First-principles data

## Zr3Ga [Pm-3m]
PBEsol+SOC results
DOS near E_F (about ±0.2 eV): 0.696 states/eV per atom
average Fermi velocity: 3.722 10⁵ m/s

## BNbSe [No. 166]
LDA results
DOS near E_F (about ±0.2 eV): 0.236 states/eV per atom

## Sr2MgZn [P4/mmm], +2.25% shear strain between [100] and [001]
r²SCAN results
DOS near E_F (about ±0.2 eV): 0.753 states/eV per atom
average Fermi velocity: 4.511 10⁵ m/s
strain energy E_s: 1.221 meV/atom
shearing stress: 0.518 GPa

## La2N3OY2 [No. 6]
BEEF-vdW results
DOS near E_F (about ±0.2 eV): 0.203 states/eV per atom

## AlCu2Ir [No. 216]
GGA-PBEsol results
DOS near E_F (about ±0.2 eV): 0.355 states/eV per atom
average Fermi velocity: 7.176 10⁵ m/s
elastic stiffness constant C11: 189.9 GPa
elastic stiffness constant C12: 203.1 GPa
elastic stiffness constant C44: 116.0 GPa

## AuInPd2 [No. 123]
HSE06 results
DOS near E_F (about ±0.2 eV): 0.310 states/eV per atom
Voigt–Reuss–Hill shear modulus: 27.79 GPa
polycrystalline Young's modulus (Hill): 78.31 GPa
elastic stiffness constant C11: 149.9 GPa
elastic stiffness constant C12: 144.0 GPa
elastic stiffness constant C13: 137.2 GPa

## Al3Fe5 [No. 229]
LDA (VWN) results
DOS near E_F (about ±0.2 eV): 1.352 states/eV per atom
spin polarisation of the electronic states near the Fermi level: -36.64 %
largest atomic spin magnetic moment: 2.320 μB

## Y3GaSe2 [Immm], -1% biaxial strain in the (001) plane
MS-B86bl results
DOS near E_F (about ±0.2 eV): 0.206 states/eV per atom

## GaGeMn2 [No. 225]
HSE06 results
DOS near E_F (about ±0.2 eV): 0.370 states/eV per atom
spin polarisation of the electronic states near the Fermi level: -36.21 %
elastic stiffness constant C11: 52.21 GPa
elastic stiffness constant C12: 65.52 GPa
elastic stiffness constant C44: 14.44 GPa
largest atomic spin magnetic moment: 4.388 μB

## BaCaIr2N2 [No. 115]
HISS results
DOS near E_F (about ±0.2 eV): 0.233 states/eV per atom

## FeCu4S4 [I-42m], +3% uniaxial strain along [001]
HSE06 results
DOS near E_F (about ±0.2 eV): 0.270 states/eV per atom
spin polarisation of the electronic states near the Fermi level: 91.62 %
largest atomic spin magnetic moment: 3.610 μB
strain energy E_s: 2.834 meV/atom
tension-positive uniaxial stress: 1.760 GPa

## Z-phase CrNNb
GGA-PBEsol results
DOS near E_F (about ±0.2 eV): 0.374 states/eV per atom